{"formula": "low-density amorphous InGaZnO4 (5.24 g/cm³)", "case": "Zn atom (bonded to 4 O; 3.34 Å from the defect) at interstitial H (charge -1; as H on metal; nearest metals In at 1.8 Å, In at 1.9 Å, Zn at 2.8 Å, Zn at 3.0 Å and Zn at 3.3 Å)", "xc": "LAK on r²SCAN geometries", "remark": "such values missed their lab check; a learned potential made the glass; usually not the lowest form at this charge; includes a lasting rearrangement of the glass; the sign means little, as η is near 1", "quadrupole coupling C_Q of ⁶⁷Zn [MHz]": -14.1}